Simulation summary

formula; system; method; remark; average length of the bonds undergoing the stretching vibration [Å]; Cartesian harmonic force constant k coupling the two atoms along their bond [eV/Å²]
Si(100)-(2×1), with one H on each dimer atom; "band of the symmetric Mo-Cl stretch of Cl bonded to Mo (mixed with the motion of the slab's own bonds; one mode per cell) at the reacting site after the step Si-H* + MoCl5 → Si-MoCl4* + HCl, 1.2 nm² cell"; r²SCAN+rVV10; the product may have lower forms; 2.255; 13.0
alpha-cristobalite SiO2 (101) surface carrying 4.9 × 10¹⁴ single silanols/cm²; "band of the Mo-O stretch of OH bonded to Mo (mixed with the motion of the slab's own bonds; one mode per cell) at the reacting site after the step O-MoCl4* + H2O → O-MoCl3(OH)* + HCl (earlier: MoCl5 binds at O-H and loses Cl as HCl), cell covering 1.6 square nanometres"; r²SCAN+rVV10; the product may have lower forms; 1.857; 21.1